Simulation summary

With DFT-r2SCAN, we obtain for an unsupported (100) film with a thickness of 1.28 nm, made of nickel monosilicide (NiSi) (space group #62) (slab of 20 atomic layers cleaved to leave Si 0.87 Å above the underlying Ni plane on each face, upper face carrying an ordered array of 5.4 O adatoms per nm²) (remark: not checked against measurements) an E_ads per O atom (vs. ½ O2, negative = exothermic, ZPE excluded) of -3.32 eV.